DFT results

adsorbate-free Si(001)-(2×1), reaction PH3(g) → PH2* + H* (dissociative adsorption; PH2 goes to the Si atom and H to the Sb atom) at the two atoms of one dimer (bare Si and bare Sb), slab model with a 2.36 nm² lateral cell | r2SCAN+rVV10 | d(P–Si) at the TS (bond formed): 2.28 Å | d(H–Sb) at the TS (bond formed): 1.95 Å | TS bond length of the P–H bond that is cleaved: 1.82 Å | lower bound on the imaginary frequency of the transition state: 794 1/cm
GaN(0001) with H background coverage around the reaction site, reaction H2(g) + CH3* → H* + CH4(g) (exchange with a surface group; the molecule's H atom bonds to the surface group's C atom, and the rest of the molecule stays on the surface) at a surface Ga atom, H-covered to 0.75 monolayer, next to an H-covered Ga, 1.05 nm² periodic surface cell | r2SCAN+rVV10 | ZPE correction to the activation barrier, relative to the adsorbed state: 0.00 eV | ZPE correction to the apparent activation barrier, measured from the separated reactants: 0.09 eV | ΔE_ZPE of adsorption, prior to reaction: 0.09 eV | ΔE_ZPE of the overall reaction, from separated reactants to separated products: 0.16 eV
a free-standing (011) film of 8 cation layers cut from polar orthorhombic (Pca21) HfO2, polar axis c, at +1.5% biaxial strain, bare | r2SCAN on r2SCAN+rVV10 geometries (remark: not checked against measurements; it may have no barrier to the lower form; only metastable) | vacuum level offset ΔE_vac (positive polar face minus negative polar face): -1.72 eV
SnF4(001), ligand transfer F* + SiCl2(CH3)2 → Cl* + SiFCl(CH3)2, which hands Cl to a top Sn atom (originally bonded to 6 F), 1.65 nm² cell | r2SCAN+rVV10 | d_Cl-Sn (new bond, product): 2.27 Å
H3PO4 pathway for Si–O cleavage of the SiO_xN_y model cluster Si(NHSiH3)2(OH)-OSiH3 in water, with 3 extra explicit water molecules and 1 M etchant, via an associative route | ωB97M-V/C-PCM//B3LYP-D4 (remark: this method missed its lab check) | Gibbs energy of the third reaction intermediate (adduct) minus the summed Gibbs energies of the individual reactants at 25 °C: 27.7 kJ/mol | ΔG(isolated reactants → TS4 with 2 H transfers) at 25 °C: 34.6 kJ/mol | relative Gibbs energy of intermediate 4 (adduct, 25 °C, separated reactants taken as zero): 7.2 kJ/mol | Gibbs energy of the fifth transition state relative to the separated reactants (Si-O breaks and H transfer, 25 °C): 71.6 kJ/mol | relative free energy of the product complex (PC) at 25 °C, with the sum of the isolated reactants set to zero: 41.9 kJ/mol
H-terminated Si(001)-(2×1) except at the reaction site, reaction Si3H8(g) → Si2H5* + SiH3* (dissociative adsorption; Si2H5 goes to the Si atom and SiH3 to the Ge atom) at neighbouring atoms of two dimers in one row (bare Si and bare Ge), slab model with a 2.36 nm² lateral cell | transition-state theory on HSE06-D3(BJ)//r2SCAN+rVV10 (remark: r2SCAN+rVV10 missed its lab check on barriers; a lower path may exist) | log10 of the reaction rate per free site in s⁻¹ from the gas at 1 Torr and 400 °C: 3.6 | log10 of the reaction rate per free site in s⁻¹ from the gas at 1 Torr and 600 °C: 2.9 | log10 of the reaction rate per free site in s⁻¹ from the gas at 1 Torr and 800 °C: 2.5 | log10 of the reaction rate per free site in s⁻¹ from the gas at 1 Torr and 1000 °C: 2.3 | common logarithm of the rate constant in s⁻¹ for the adsorbed reactant to cross the barrier at 400 °C: 9.2 | common logarithm of the rate constant in s⁻¹ for the adsorbed reactant to cross the barrier at 600 °C: 9.8
rhombohedral YOF (space group R-3m), Ga on Y's site | G0W0 from r2SCAN + r2SCAN relaxation energies (remark: the host's gap may be too narrow; the carriers probably lie mostly on the host's atoms; not converged with the cell's size; not checked against measurements) | (0/-2) transition level above the valence band: 5.56 eV
isolated neutral Ti–I atom pair, lowest electronic state found, relative to the separated-atom limit | scalar-relativistic PBE0 (remark: not checked against measurements) | pair potential V(r) at r = 1.2 Å: 80.28 eV | pair potential V(r) at r = 1.3 Å: 54.73 eV | pair potential V(r) at r = 1.4 Å: 36.85 eV | pair potential V(r) at r = 1.5 Å: 24.63 eV | pair potential V(r) at r = 1.6 Å: 15.77 eV | pair potential V(r) at r = 1.8 Å: 5.281 eV
reaction Al(dmap)I2* → Al(dmap)I* + I* on Al/Ni-terminated NiAl(110), dmap: 1-dimethylamino-2-propoxide | rev-vdW-DF2 (remark: this method missed its lab check; the barrier may be far too high, as the path may not begin at the reactant's lowest pose; the path may not begin at the reactant's pose; no saddle was found on the path) | maximum energy along the proposed reaction path, relative to the gas-phase reactant: -1.04 eV
interstitial hydrogen in amorphous gallium zinc oxide (Ga:Zn = 2:1), defect charge -1, hydroxyl bridging Ga and Zn via its O, with bonds of 1.88 and 2.01 Å respectively, H to next O 2.18 Å | DFT-r2SCAN (remark: a learned potential made the glass; this method's wavenumbers just missed their lab check) | ν_O-H (harmonic): 3624 1/cm | r(O–H): 0.972 Å | QB(H): 0.60 e
rutile TiO2 with 2 Al for Ti and 1 O vacancy in 16 formula units, lowest arrangement found, (110) film clamped to the lattice of SnO2, space group P1, the ideal rutile cell's axes a ≤ b, single domain at 0 K and fixed strain | r2SCAN+rVV10 with PBEsol's Born charges and ε∞ (remark: this method missed its lab check; the rutile cell can't hold a distortion that may lower it; for one orientation of the dopants; the cell is polar, so this may be a frozen ferroelectric's response; undoped rutile TiO2 comes out much too soft) | lowest principal static k-value: 37.0 | middle eigenvalue of ε_static: 70.0 | largest principal component of the total (electronic + ionic) static dielectric tensor: 109
organosilicate glass (SiCOH) with one methyl group to three Si (modelled as Si30C10O55H30), reaction Si-CH3 + HF → Si-F + CH4 of one molecule with one Si-CH3 bond, at one 1.83 Å bond picked as typical, with the attacked Si bonded to 3 O and 1 C, and the leaving C to 3 H and 1 Si at angles of 110°, 110° and 112° to the bond, in the product | r2SCAN+rVV10 (remark: the glass is a bond-switching model) | q_Bader(attacked Si): 3.29 e | Bader charge of the fluorine from the molecule: -0.84 e
amorphous SiO2 with 4.1×10¹⁴ OH/cm², WCl5 adsorbed on a full inhibitor layer of (dimethylamino)trimethylsilane (bound by SiMe3(NMe2) + H* → SiC3H9* + C2H7N; 2.8 per nm²), 1.45 nm² surface unit cell, gas-phase pressure of 10 Pa | transition-state theory on HSE06-D3(BJ)//r2SCAN+rVV10 (remark: not checked against measurements; one patch of a glass that a learned potential made; the slab has a lower form; with estimated vibrations) | log₁₀ of the equilibrium fractional surface coverage of the undissociated molecule at 400 °C, reactions excluded: -8.4
amorphous ternary oxide containing indium and gallium in a mole ratio of 3 to 1, O atom (bonded to 4 In at 2.13 to 2.27 Å), defect-free quenched configuration #4 | DFT-r2SCAN (remark: such values missed their lab check; a learned potential made the glass) | ¹⁷O quadrupole coupling C_Q (eQV_zz/h): -0.85 MHz | quadrupolar asymmetry: 0.61
Si(001)/Si2N2O system, Si dangling bond (backed by three Si, a centre of the Pb family) near the interface, distance from interface 1 into the Si: 0.9 Å | TASK (remark: one site in one model; the same calculation in HSE06 failed its lab check) | Hubbard U of the defect level, U_eff, with q = 0 as the middle charge state: 1.08 eV
La-doped m-HfO2 (P21/c), 12.5 cat% La, with 3.12% compensating O vacancies, film constrained in plane to the (001) net of the polar phase, biaxially strained by -2%, own lowest-energy orientation, alloy modeled by one Hf28La4O62 SQS | HSE06 on r2SCAN+rVV10 geometries (remark: not checked against measurements) | calculated Eg (counting any defect levels): 5.38 eV
gas-phase negative ion formation via e⁻ + ZrCl(NH2)3 → Zr(NH2)3⁻ + Cl | ωB97M-V//ωB97X-D3(BJ) (remark: not checked against measurements) | thermochemical threshold at 0 K: 5.17 eV
reaction [Fe(H2O)6]²⁺ + C3H3N2⁻ ⇌ [Fe(C3H4N2)(OH)(H2O)4]⁺ + H2O in aqueous solution, ligand, in any protonation state: pyrazole | r2SCAN-D4/SMD//B3LYP-D4 with no outer waters (remark: the same calculation in ωB97M-V/SMD missed its lab check; the method's mean absolute error on like measurements is 8.8 log units) | log K for binding at 25 °C: 15.5
hydroxylated α-Al2O3(0001) (15.3 bridging OH per nm²) with adsorbed CF3, intact molecule, surface coverage 0.73 nm^-2 | r2SCAN+rVV10 | surface preparation energy (distortion to the adsorption geometry): 0.02 eV | adsorbate distortion energy: 0.01 eV | interaction energy (E_int) of the distorted fragments, adsorbate and surface: -0.35 eV | nonlocal correlation contribution to the adsorption energy (dispersion): -0.16 eV | ZPE change on adsorption: 0.01 eV | highest-frequency harmonic mode of the adsorbate: 1204 1/cm
H-terminated Si(100)-(2×1), one H per dimer atom, etch step (*Si)2(*SiH)SiH + CF2(g) → (*Si)(*SiH)SiH-CF2-*Si (CF2 inserting into the Si-Si back bond), periodic surface cell, 1.18 nm² in area | HSE06-D3(BJ)//r2SCAN+rVV10 (remark: r2SCAN+rVV10 missed its lab check on barriers) | activation barrier relative to the adsorbed state: 0.37 eV | saddle-point energy relative to the separated reactants: 0.19 eV | reverse barrier: 1.87 eV | overall barrier (largest rise from any state to a later one): 0.37 eV
amorphous InGaZnO4, H atom (neighbours Ga at 1.77 Å (which has 3 O), In at 1.84 Å (5 O), In at 2.44 Å (5 O); nearest O at 2.32 and 2.41 Å) at an O vacancy holding one H (charge 0; as H on metal; the missing O was bonded to 3 In and 1 Ga; nearest metals Ga at 1.7 Å, In at 2.0 Å, In at 2.3 Å, In at 2.5 Å and Ga at 3.4 Å) | DFT-r2SCAN (remark: a learned potential made the glass; this form is never the stable one in HSE06) | site-projected s spin magnetisation (PAW sphere): 0.002 electrons
B/P co-doped amorphous silica (3 B and 2 P per 14 Si, Si28B6P4O75 supercell), one HCl molecule, in the ring of 5 Si, 1 B, 1 P and 7 O atoms forming one cell's bottleneck, centered 2.17 Å from the closest atom of the undeformed glass, with a closest contact of 1.82 Å between H and O | PBE0-D3(BJ) on r2SCAN+rVV10 geometries (remark: not checked against measurements; the glass is a bond-switching model; for the intact gas, which may also react with the glass) | activation energy for permeation, from the gas phase to the top of the easiest path through the glass: 1.02 eV | ETS − E_min for diffusion (TS: highest point of the easiest path through the glass, min: lowest-energy site): 1.53 eV
4H-carborundum (space group #186), substitutional Hf on the Si site (Hf(Si)), 4H polytype, charge 0, on the Si site with 4 C at 1.88 to 1.89 Å, atom: Si with 4 C at 1.88 to 1.92 Å, 4.9 Å from the defect | PBEsol ΔSCF on r2SCAN geometries (remark: such values missed their lab check; the frozen core may make Si's shifts 10 to 20% too large) | ΔEB(Si 2p) relative to the same site in the perfect lattice: 0.12 eV | Si 2p core-level shift with respect to the site-averaged pristine bulk value: 0.10 eV
CH3CCHCCH2 adsorbed on the Si-terminated NiSi2(111) surface | rev-vdW-DF2 | adsorbate net charge from Bader charge analysis: -1.93 e | ΔΦ upon adsorption (1 adsorbate per 1.15 nm²): -0.42 eV | harmonic ν_max of the adsorbate: 2998 1/cm
hydrogenated amorphous silicon, with 10% H (modelled as H12Si108), reaction Si-H + H2 → Si-H + H2 of one molecule with one Si-H bond, at one 1.5 Å bond picked as typical, with the attacked Si bonded to H at 1.50, Si at 2.33, Si at 2.35 and Si at 2.48 Å, and the leaving H to 1 Si | r2SCAN+rVV10 (remark: a learned potential made the glass; some cells of the glass have a lower form) | zero-point energy correction to the pre-reaction complex energy (relative to the free gas and the empty glass): 0.09 eV
CsCl-type PdLu | DFT-PBEsol (remark: not checked against measurements) | squared free-carrier (Drude) plasma energy: 48.7 eV²
the reaction CH3N(CH)NH2* → CH3NCH* + NH2* on Ru(0001) | harmonic transition-state theory on RPBE//rev-vdW-DF2 | log10 k_fwd (s⁻¹) at 200 °C: 11.8 | log10 k_fwd (s⁻¹) at 300 °C: 12.1 | log10 k_fwd (s⁻¹) at 400 °C: 12.3 | log10 of the reverse reaction rate per site in s⁻¹ at unit coverages and 300 °C: -4.0
gaseous InCl2(OSiH3)⁻, doublet, anion of: dichloro(siloxo)indium | ωB97X-D3(BJ) | zero-point energy: 0.836 eV | lowest normal-mode frequency (harmonic): 36 1/cm | maximum harmonic wavenumber ν̃_max: 2189 1/cm
gaseous CuC11H23N2O, the monomer of Cu2(C11H23N2O)2 (C11H23N2O has SMILES CC(C)N=C([N-]C(C)C)OC(C)(C)C), from the crystal with space group Pbca, 4 formula units per primitive cell | rev-vdW-DF2 | dipole moment: 1.20 D | lowest vibrational frequency in the harmonic approximation: 22 1/cm
titanium diboride (space group #191), vacancy-mediated Ag diffusion, on the Ti sublattice, in a pair with one Ti vacancy | DFT-r2SCAN (remark: not checked against measurements; activation energies built on it missed their lab check) | migration energy in the (001) plane: 5.19 eV | upper bound on the 3D migration barrier: 8.83 eV | E_saddle,max (solute hops) − E_min (solute–vacancy pair): 1.08 eV
CHOH(ads) on PhEt/Mo(110) (PhEt coverage 1.7 nm⁻²), 1.75 nm² cell, PhEt: ethylbenzene | optB88-vdW//rev-vdW-DF2 (remark: the same calculation in rev-vdW-DF2 missed its lab check on clean surfaces; an adsorbed state may be short-lived; the search may have missed a lower arrangement of the layer; the clean surface's cell may differ in width) | change in adsorbate binding energy from the clean surface (positive = weakened, negative = strengthened): 0.09 eV
S_Sc defect 2.6 Å beneath the Al/Sc-terminated (111) surface of Al3Sc, S does not stay on-site when relaxed | BEEF-vdW on rescaled rev-vdW-DF2 geometries (remark: the same calculation in rev-vdW-DF2 missed its lab check on pure metals) | substitution energy of S for Sc (S referenced to gas-phase H2S minus H2, Sc to solid Sc): 1.80 eV | segregation energy E_seg with respect to the same type of site at a depth of 4.9 Å (negative if this site is favoured): -0.84 eV